Simulation summary

Crystal  Case  Functional  Mo-Mo bond length (min) [angstrom]  max. Mo-Mo bond distance [angstrom]  Mo–N bond length to the adsorbate [angstrom]
clean Mo(110)  surface Mo atom (bonded to 10 Mo, and to N of the adsorbate; 0.1 Å above the adsorbate-free surface's top heavy atom) beside intact adsorbed BuNH2, areal coverage of 0.89 per square nanometer  r²SCAN+rVV10  2.73  3.17  2.31